Compound & System & Functional & Remark & Result \\
\hline
bare β-Ga2O3(010) & ordered monolayer of the carboxylic acid C9H18O2 (R-COOH → RCOO* + H*, R = octyl, H* on a surface anion) & BEEF-vdW on rev-vdW-DF2 geometries & this kind of calculation missed its lab check & packing density with the lowest energy per molecule among 1.46, 2.91 and 4.37 1.46 molecules/nm² \\
ZnO (P63mc) with B on 1.39% of the Zn sites (5.9×10²⁰ cm⁻³) & periodic array of neutral dopants, at the undoped r2SCAN lattice, no spin-orbit coupling & TASK on r2SCAN geometries & not checked against measurements & valence band edge shift due to doping (lowest split component) -0.301 eV; SW of the lowest VBM sublevel 12 %; energy of the second-lowest VBM-derived level in the doped crystal relative to the undoped VBM 0.010 eV; spectral weight in the next-to-lowest level arising from valence band edge splitting 80 % \\